DFT-HSE06 run on wurtzite ZnO [P63mc], defect pair of the O vacancy and a Cu-on-Zn substitution, charge +2, spin 1/2, about Cs symmetry, nucleus: Zn with 4 O at 1.96 to 2.02 Å, 3.09 Å from the atom with the most spin, mean of 2 alike (remark: the isotropic part lacks core polarization) finished: isotropic hyperfine coupling constant of ⁶⁷Zn = -1.93 MHz, axial hyperfine parameter b(⁶⁷Zn) (where A∥ = a + 2b) = -0.22 MHz